With r²SCAN+rVV10, we obtain for GeSb2Te4 [R3m] a mean phonon frequency ⟨ω⟩ for Ge atoms of 115 cm⁻¹, a mean phonon frequency ⟨ω⟩ for Sb atoms of 89 cm⁻¹ and a mean phonon frequency ⟨ω⟩ for Te atoms of 90 cm⁻¹.

Calculations on Mg5ZnN4 [Pmmn] with r²SCAN yield a mean phonon frequency ⟨ω⟩ for Mg atoms of 324 cm⁻¹, a mean phonon frequency ⟨ω⟩ for Zn atoms of 177 cm⁻¹ and a mean phonon frequency ⟨ω⟩ for N atoms of 472 cm⁻¹.

With r²SCAN, we obtain for AlV3O9 [C2/c] a mean phonon frequency ⟨ω⟩ for Al atoms of 373 cm⁻¹, a mean phonon frequency ⟨ω⟩ for V atoms of 421 cm⁻¹ and a mean phonon frequency ⟨ω⟩ for O atoms of 442 cm⁻¹.

With r²SCAN, we obtain for KGdPdO3 [C2/m] a mean phonon frequency ⟨ω⟩ for K atoms of 140 cm⁻¹, a mean phonon frequency ⟨ω⟩ for Gd atoms of 126 cm⁻¹, a mean phonon frequency ⟨ω⟩ for Pd atoms of 198 cm⁻¹ and a mean phonon frequency ⟨ω⟩ for O atoms of 383 cm⁻¹.